First-principles data

Task: estimate the r2SCAN+rVV10 result for Ca2Ba2SiGeSe8 (Pm, No. 6) (on the lattice of Ba2Ca2SiGeS8).
Answer: computed smallest direct gap 2.143 eV

Q: What does DD-r2SCANH give for InLiCs2F6 (P-3m1, No. 164) (+2.25% shear strain between [11-20] and [0001])?
A: The computed smallest direct gap is 11.21 eV.

Task: estimate the hybrid DFT (HSE06) result for Zn3PbS3Te (P3m1, No. 156) (on the lattice of HgZn3S3Te).
Answer: computed band gap 1.41 eV

Q: What does DFT-LDA give for BaMgCu2V2O8 (P-3)?
A: The formation energy is -2.52 eV per atom.

Task: estimate the DFT (r2SCAN) result for K2Ag2SeTe (P-6m2) (remark: doubtful: the gap is so narrow that the bands may be inverted).
Answer: electron effective mass 0.10 electron masses

Task: estimate the DFT (r2SCAN) result for TiZnGe (P-6m2).
Answer: lowest optical phonon at the zone centre (negative if imaginary) 55.39 cm⁻¹

Q: What does WC give for RhLi2Sb (F-43m, No. 216)?
A: The volume is 15.1 Å³ per atom.

Task: estimate the HSE06+D3(BJ) result for BiYO3 (R-3).
Answer: volume 14.8 Å³ per atom

Q: What does Hartree-Fock give for WSrCd2O6 (C2/m, No. 12)?
A: The lowest optical phonon at the zone centre (negative if imaginary) is 10.67 cm⁻¹.

Q: What does DFT (r2SCAN) give for VLuS4 (C2/c, No. 15)?
A: The density is 5.014 g/cm³, the mean distance to the nearest neighbour is 2.336 Å, the lattice constant a is 7.558 Å, the lattice constant b is 13.10 Å, the lattice constant c is 5.879 Å and the β of the conventional cell is 126.3 °.

Task: estimate the DFT (r2SCAN) result for AlGaPSb (P-4m2, No. 115) (at 4.5 GPa) (remark: without LO-TO splitting).
Answer: highest zone-center phonon 427 cm⁻¹

Task: estimate the PET-MAD-S 1.6+D3(BJ) (machine-learned potential) result for Sn3S4Se2 (C2/m) (-1.5% uniaxial strain along [010]) (remark: without LO-TO splitting).
Answer: highest zone-center phonon 335 cm⁻¹